Simulation summary

## orthorhombic Mo2BC [Cmcm]
r²SCAN results
r2SCAN square-wire resistivity ρ (w = 8 nm, T = 300 K, any SOC correction included): 49.1 μΩ-cm
Drude momentum relaxation time of electrons at 300 K in r2SCAN, with any spin-orbit coupling correction included: 4.9 fs
electrical resistivity due to phonon scattering at 77 K in the Ziman approximation, using r2SCAN with any correction for spin-orbit interaction: 7.65 μΩ-cm
plasma energy ħω_p calculated with r2SCAN, including any SOC shift: 4.87 eV
relative increase in electron-phonon resistivity with temperature at 300 K in r²SCAN (spin-orbit correction included, if any): 0.366 % per K
maximum-to-minimum directional resistivity ratio from r2SCAN with any spin-orbit coupling correction: 1.78

## hexagonal SrGa(BO3)F2 [P-62c], (0001)-oriented surface
r²SCAN results
surface energy per unit area: 0.68 J m-2

## NaSb3O4Cl2 [Amm2]
AMSET without the carriers' screening of phonons (r2SCAN's bands fitted to HSE06's, with spin-orbit coupling) results
n-type carrier mobility at 600 K computed with AMSET: 6 cm²/Vs
(S²σ)_max (n-type, T = 600 K, AMSET): 3.0 μW/(cm K²)
Seebeck coefficient calculated with AMSET at 600 K and an electron concentration of 10¹⁹ cm⁻³: -341 uV/K
maximum n-type thermoelectric figure of merit at 600 K for an assumed κ_L: 0.14
electron mobility μ_e at 600 K along the second-highest-mobility axis (AMSET): 8 cm²/Vs
electron POP scattering rate at 600 K (undoped crystal): 431.8 per ps

## rhombohedral CaErTe2 [R-3m]
r2SCAN+rVV10 results
enthalpy of formation: -1.67 eV/atom

## monoclinic Y2FeCrO6 [P21/c]
HSE06 results
calculated smallest direct gap: 3.53 eV

## tetragonal Ti4Os5Al [P4/mmm]
r²SCAN results
magnetic moment: 0.00 μB per atom

## brownmillerite Sr2In2O5 [Ima2]
an independent-particle absorption spectrum (r2SCAN, shifted to HSE06's gap) results
zero-frequency birefringence at the independent-particle level: 0.035
spread in the absorption edge across light polarizations: 0.21 eV
static refractive index in the independent-particle approximation: 1.91
electronic contribution to the relative permittivity at the independent-particle level: 3.64
α at λ = 589 nm: 0.00 per μm
Δn at 589 nm (for hν < direct E_g): 0.041

## hexagonal CaIn2P2 [P63/mmc]
a fit to the RPA's screening (on r2SCAN's bands) results
inverse screening length: 1.20 Å⁻¹

## tetragonal ZrNbAl6 [P4/mmm]
r²SCAN results
G: 105 GPa
E-modulus: 245 GPa

## spinel HgIn2S4, temperature: 300, grain: 20, mass of: Hg, mass: 24.3
Boltzmann equation in r2SCAN, with Hg's mass set to 24.3 results
relative coherence contribution to the lattice thermal conductivity at 300 K (BTE, r2SCAN, one element's mass changed): 11.00 %
Γ_4ph/Γ_total of heat-carrying phonons at 300 K (r2SCAN, BTE, mass of one element changed): 13.0 %
phonon MFP at 50% κ_L accumulation at 300 K from the r2SCAN BTE with the atomic mass of one element modified: 98.5 nm
κ_ph,a (300 K, r2SCAN BTE, modified mass for one atomic species): 3.32 W/(m·K)
b-direction κ_ph at 300 K from the Peierls–Boltzmann equation at the r²SCAN level, with one element assigned a different atomic mass: 3.32 W/(m·K)
κ_L along c at 300 K (r2SCAN BTE, mass of one atomic species changed): 3.32 W/(m·K)

## tetragonal Pt2CuAl [P4/mmm]
r2SCAN, from the Fermi surface results
average plasma frequency: 4.31 eV

## K2BaBi3O9 [P-3m1]
r²SCAN results
magnetic moment: 0.00 μB per atom